Relaxed structures from a DFT study of N on O's site next to Y on Hf's site in HfO2 (Pca21); at a 3-fold site of O

They can include metastable forms, forms that only their symmetry keeps from distorting, and reference structures, such as a clean host or a free molecule. Many lattices were held, and may come from another functional. Learned potentials proposed many of the starting structures, and made any amorphous part.

A supercell with the defect (31 Hf, 1 N, 63 O and 1 Y atoms), relaxed in r2SCAN:
96
Lattice="10.4922 0 0 0 5.0301 10.1176 5.2461 -10.0602 0" pbc="T T T"
Hf 5.406 -8.905 0.015
Hf 10.658 -8.898 0.013
Hf 8.054 -6.216 0.008
Hf 10.661 -3.853 0.031
Hf 8.035 -1.165 0
O 4.044 -4.875 1.237
O 6.706 -0.122 1.219
O 3.943 0.265 1.216
O 6.649 -5.309 1.252
O 11.907 -5.255 1.266
O 9.272 -4.837 1.278
O 1.384 -0.23 1.266
O 9.284 0.177 1.267
O 3.293 -2.236 1.643
O 6.003 -2.981 1.718
O 5.954 -7.951 1.843
O 11.18 -7.884 1.835
O 13.834 -7.219 1.784
O 8.576 -2.171 1.83
O 8.579 -7.17 1.863
O 11.213 -2.899 1.877
Hf 13.043 -3.895 2.442
Hf 5.084 -6.239 2.51
Hf 7.672 -3.886 2.493
Y 5.087 -1.215 2.542
Hf 10.334 -1.187 2.516
Hf 2.468 1.159 2.508
Hf 7.708 1.172 2.524
Hf 10.339 -6.182 2.556
O 3.856 -4.956 3.747
O 6.481 -5.258 3.783
O 11.706 -5.043 3.806
O 9.045 -4.818 3.819
O 1.25 -0.23 3.818
O 9.121 0.189 3.794
O 6.544 -0.122 3.853
O 3.868 0.306 3.853
O 12.402 -7.807 4.302
O 2.599 -2.809 4.308
O 7.02 -2.783 4.287
O 15.043 -7.214 4.361
O 9.83 -7.118 4.396
N 4.099 -2.43 4.369
O 9.854 -2.183 4.358
O 1.929 2.133 4.37
Hf 8.02 -6.233 5.056
Hf 13.285 -6.18 5.068
Hf 5.422 -3.94 5.061
Hf 10.548 -3.921 5.122
Hf 8.043 -1.151 5.05
Hf 5.457 1.211 5.057
Hf 10.653 1.178 5.064
Hf 2.802 -0.935 5.154
O 6.638 -5.241 6.332
O 11.866 -5.212 6.317
O 9.235 -4.844 6.329
O 14.492 -4.815 6.329
O 6.657 -0.2 6.331
O 9.262 0.19 6.326
O 11.856 -0.133 6.391
O 4.06 0.241 6.354
O 11.214 -2.827 6.793
O 5.929 -2.869 6.858
O 8.575 -2.186 6.855
O 0.682 2.188 6.884
O 5.968 2.168 6.875
O 3.314 2.875 6.885
O 8.565 2.875 6.874
O 3.271 -2.068 7.008
Hf 10.326 -6.213 7.594
Hf 15.547 -6.199 7.603
Hf 7.671 -3.851 7.605
Hf 12.936 -3.826 7.587
Hf 5.075 -1.18 7.606
Hf 10.316 -1.163 7.603
Hf 2.433 1.219 7.649
Hf 7.704 1.168 7.593
O 6.451 -5.211 8.85
O 11.707 -5.218 8.837
O 9.1 -4.83 8.818
O 6.483 -0.201 8.848
O 14.321 -4.825 8.857
O 11.696 -0.186 8.88
O 3.834 0.195 8.856
O 9.094 0.195 8.862
O 7.172 -2.875 9.418
O 12.393 -2.862 9.39
O 4.571 -2.163 9.43
O 9.793 -2.172 9.394
O 1.889 2.18 9.404
O 7.18 2.168 9.379
O 4.549 2.859 9.362
O 9.797 2.873 9.422
Hf 13.288 -1.189 10.092
Hf 5.43 1.163 10.091
Hf 2.8 3.883 10.098

A supercell with the defect (31 Hf, 1 N, 63 O and 1 Y atoms), relaxed in HSE06:
96
Lattice="10.4922 0 0 0 5.0301 10.1176 5.2461 -10.0602 0" pbc="T T T"
Hf 5.404 -8.901 0.023
Hf 10.655 -8.894 0.021
Hf 8.052 -6.219 0.016
Hf 10.658 -3.85 0.038
Hf 8.034 -1.169 0.008
O 4.053 -4.884 1.242
O 6.715 -0.112 1.223
O 3.953 0.254 1.223
O 6.659 -5.298 1.26
O 11.916 -5.248 1.268
O 9.282 -4.845 1.283
O 1.394 -0.221 1.273
O 9.295 0.167 1.269
O 3.312 -2.251 1.63
O 6.018 -2.964 1.705
O 5.964 -7.94 1.831
O 11.189 -7.873 1.823
O 8.589 -7.18 1.85
O 13.843 -7.23 1.773
O 8.588 -2.181 1.818
O 11.225 -2.886 1.862
Hf 13.046 -3.896 2.441
Hf 5.084 -6.243 2.521
Hf 7.67 -3.879 2.501
Hf 10.335 -1.19 2.523
Hf 2.47 1.162 2.513
Hf 7.708 1.176 2.531
Hf 10.338 -6.184 2.563
Y 5.089 -1.216 2.552
O 3.84 -4.968 3.749
O 6.465 -5.243 3.79
O 11.689 -5.022 3.806
O 9.03 -4.831 3.825
O 1.245 -0.225 3.826
O 9.113 0.179 3.797
O 6.538 -0.111 3.857
O 3.861 0.301 3.858
O 12.391 -7.792 4.288
O 15.034 -7.228 4.349
O 2.631 -2.791 4.282
O 7.016 -2.772 4.276
O 9.847 -2.196 4.344
O 9.819 -7.126 4.386
N 4.098 -2.434 4.355
O 1.919 2.146 4.354
Hf 8.014 -6.237 5.064
Hf 13.285 -6.185 5.077
Hf 5.42 -3.927 5.071
Hf 10.534 -3.923 5.131
Hf 8.041 -1.152 5.057
Hf 5.456 1.216 5.062
Hf 10.655 1.179 5.071
Hf 2.809 -0.94 5.161
O 6.648 -5.229 6.337
O 11.873 -5.203 6.318
O 9.241 -4.858 6.338
O 14.501 -4.825 6.332
O 6.672 -0.189 6.335
O 9.276 0.178 6.33
O 11.873 -0.121 6.395
O 4.076 0.227 6.355
O 5.938 -2.858 6.849
O 11.224 -2.815 6.775
O 8.584 -2.2 6.841
O 0.69 2.2 6.871
O 5.976 2.178 6.863
O 3.32 2.861 6.872
O 8.574 2.864 6.862
O 3.281 -2.082 6.994
Hf 10.325 -6.22 7.604
Hf 15.547 -6.202 7.61
Hf 7.671 -3.849 7.613
Hf 12.933 -3.824 7.592
Hf 5.074 -1.184 7.614
Hf 10.317 -1.167 7.608
Hf 7.704 1.171 7.601
Hf 2.432 1.223 7.659
O 11.691 -5.207 8.842
O 9.084 -4.844 8.825
O 6.437 -5.2 8.855
O 14.306 -4.837 8.859
O 6.468 -0.189 8.853
O 11.681 -0.176 8.884
O 3.819 0.182 8.86
O 9.079 0.182 8.865
O 4.537 2.843 9.347
O 7.162 -2.863 9.407
O 12.382 -2.851 9.375
O 4.56 -2.174 9.419
O 9.782 -2.184 9.38
O 1.878 2.19 9.395
O 7.169 2.181 9.365
O 9.786 2.861 9.41
Hf 13.285 -1.195 10.099
Hf 5.428 1.168 10.1
Hf 2.799 3.877 10.11

A supercell with the defect (31 Hf, 1 N, 63 O and 1 Y atoms), relaxed in PBEsol:
96
Lattice="10.4922 0 0 0 5.0301 10.1176 5.2461 -10.0602 0" pbc="T T T"
Hf 5.406 -8.906 0.013
Hf 10.659 -8.901 0.012
Hf 8.056 -6.215 0.006
Hf 10.661 -3.853 0.031
O 4.044 -4.874 1.239
O 6.703 -0.126 1.224
O 3.946 0.261 1.224
O 6.647 -5.308 1.256
O 11.905 -5.258 1.271
O 9.271 -4.837 1.283
O 1.383 -0.231 1.27
O 9.282 0.179 1.271
O 3.297 -2.232 1.644
O 6.001 -2.977 1.719
O 5.955 -7.951 1.841
O 11.181 -7.885 1.833
O 13.834 -7.218 1.781
O 8.578 -2.172 1.825
O 8.581 -7.17 1.86
O 11.215 -2.899 1.873
Hf 13.044 -3.895 2.437
Hf 5.082 -6.238 2.508
Hf 7.67 -3.887 2.49
Y 5.083 -1.215 2.546
Hf 10.332 -1.187 2.514
Hf 2.466 1.157 2.505
Hf 7.706 1.171 2.521
Hf 10.339 -6.181 2.555
O 6.483 -5.261 3.786
O 3.858 -4.951 3.751
O 11.708 -5.039 3.811
O 9.044 -4.818 3.823
O 1.249 -0.231 3.821
O 9.121 0.19 3.798
O 6.545 -0.126 3.855
O 3.872 0.307 3.854
O 12.4 -7.806 4.297
O 2.615 -2.804 4.298
O 7.021 -2.784 4.284
O 15.041 -7.212 4.358
O 9.829 -7.116 4.396
N 4.092 -2.435 4.363
O 9.852 -2.182 4.356
O 1.93 2.129 4.369
Hf 8.046 -1.151 5.049
Hf 8.019 -6.233 5.055
Hf 13.285 -6.177 5.066
Hf 5.426 -3.935 5.056
Hf 10.543 -3.923 5.123
Hf 5.46 1.21 5.054
Hf 10.654 1.177 5.062
Hf 2.804 -0.929 5.152
O 6.636 -5.242 6.337
O 11.863 -5.214 6.321
O 9.23 -4.845 6.336
O 14.49 -4.81 6.332
O 6.657 -0.2 6.333
O 9.262 0.191 6.331
O 11.854 -0.135 6.397
O 4.06 0.246 6.359
O 11.212 -2.828 6.791
O 5.932 -2.868 6.854
O 8.576 -2.185 6.853
O 0.682 2.188 6.88
O 5.968 2.166 6.874
O 3.313 2.877 6.884
O 8.565 2.877 6.87
O 3.27 -2.067 7.001
Hf 10.325 -6.214 7.592
Hf 15.545 -6.196 7.599
Hf 7.668 -3.851 7.604
Hf 12.934 -3.826 7.584
Hf 5.073 -1.179 7.603
Hf 10.314 -1.163 7.603
Hf 2.431 1.219 7.649
Hf 7.704 1.167 7.591
O 11.709 -5.221 8.842
O 9.102 -4.827 8.824
O 6.451 -5.212 8.854
O 14.321 -4.824 8.86
O 6.484 -0.204 8.851
O 11.695 -0.186 8.886
O 3.835 0.196 8.86
O 9.094 0.196 8.868
O 7.171 -2.876 9.416
O 12.392 -2.864 9.387
O 4.569 -2.162 9.425
O 9.792 -2.171 9.393
O 1.889 2.179 9.405
O 7.179 2.166 9.377
O 4.547 2.859 9.359
O 9.796 2.874 9.417
Hf 13.288 -1.189 10.089
Hf 5.432 1.163 10.089
Hf 2.803 3.884 10.097
Hf 8.035 3.866 10.115

A supercell with the defect (31 Hf, 1 N, 63 O and 1 Y atoms), relaxed in RPBE:
96
Lattice="10.4922 0 0 0 5.0301 10.1176 5.2461 -10.0602 0" pbc="T T T"
Hf 5.409 -8.908 0.004
Hf 10.66 -8.905 0.004
Hf 10.663 -3.856 0.021
O 6.634 -5.322 1.241
O 4.029 -4.862 1.227
O 6.686 -0.145 1.218
O 3.936 0.273 1.213
O 11.893 -5.269 1.261
O 9.258 -4.825 1.27
O 1.371 -0.244 1.255
O 9.268 0.193 1.261
O 5.971 -3 1.748
O 3.272 -2.209 1.665
O 13.817 -7.203 1.801
O 8.557 -2.153 1.849
O 5.938 -7.969 1.864
O 11.165 -7.903 1.855
O 8.564 -7.153 1.883
O 11.193 -2.919 1.899
Hf 13.039 -3.891 2.435
Hf 5.083 -6.237 2.496
Hf 10.339 -6.178 2.547
Hf 7.67 -3.888 2.482
Y 5.077 -1.215 2.534
Hf 10.331 -1.185 2.505
Hf 2.466 1.156 2.499
Hf 7.704 1.165 2.512
O 3.874 -4.938 3.74
O 6.5 -5.277 3.774
O 11.728 -5.065 3.804
O 9.062 -4.8 3.81
O 1.259 -0.242 3.803
O 6.547 -0.148 3.842
O 9.131 0.203 3.787
O 3.887 0.312 3.84
O 12.423 -7.833 4.322
O 7.033 -2.8 4.302
O 13.081 -2.828 4.336
O 15.06 -7.191 4.382
O 9.85 -7.099 4.418
N 4.093 -2.422 4.377
O 9.87 -2.161 4.378
O 1.951 2.109 4.396
Hf 8.025 -6.229 5.046
Hf 5.423 -3.943 5.044
Hf 8.046 -1.152 5.04
Hf 5.462 1.206 5.046
Hf 13.286 -6.175 5.057
Hf 10.561 -3.917 5.107
Hf 2.8 -0.925 5.14
Hf 10.651 1.176 5.053
O 6.625 -5.255 6.323
O 11.857 -5.224 6.311
O 9.223 -4.822 6.319
O 14.48 -4.799 6.322
O 6.64 -0.214 6.321
O 9.246 0.207 6.32
O 4.044 0.265 6.349
O 11.836 -0.15 6.382
O 11.203 -2.842 6.81
O 5.916 -2.883 6.868
O 8.56 -2.165 6.874
O 5.953 2.15 6.896
O 0.666 2.169 6.903
O 3.298 2.9 6.909
O 8.548 2.895 6.894
O 3.255 -2.047 7.024
Hf 10.328 -6.207 7.582
Hf 15.547 -6.195 7.592
Hf 7.67 -3.852 7.593
Hf 12.94 -3.825 7.578
Hf 5.076 -1.176 7.595
Hf 10.314 -1.161 7.594
Hf 2.432 1.215 7.637
Hf 7.704 1.166 7.584
O 6.469 -5.226 8.841
O 11.728 -5.234 8.83
O 9.12 -4.808 8.811
O 6.502 -0.218 8.84
O 3.853 0.214 8.849
O 14.34 -4.808 8.85
O 11.713 -0.2 8.873
O 9.112 0.212 8.857
O 7.188 -2.893 9.434
O 12.411 -2.883 9.411
O 9.811 -2.154 9.413
O 4.589 -2.144 9.446
O 7.2 2.146 9.405
O 1.91 2.16 9.423
O 4.57 2.882 9.385
O 9.816 2.894 9.443
Hf 8.057 -1.183 10.114
Hf 13.29 -1.185 10.081
Hf 5.434 1.161 10.083
Hf 2.805 3.886 10.085
Hf 8.036 3.87 10.107
